compound, space group, theory, result
SrPt3As, I4mm, r²SCAN, Fermi-level density of states g(E_F) in the presence of SOC 0.62 per eV per atom
Y₂Ni₃AuGa₄, "P4̄m2, no. 115", r²SCAN, Y 4d projected DOS at the Fermi level (states/eV per Y atom) 0.74; Ni 3d projected DOS at the Fermi level (states/eV per Ni atom) 0.57; Au 5d projected DOS at the Fermi level (states/eV per Au atom) 0.15; Ga 4s projected DOS at the Fermi level (states/eV per Ga atom) 0.028; Ga 4p projected DOS at the Fermi level (states/eV per Ga atom) 0.43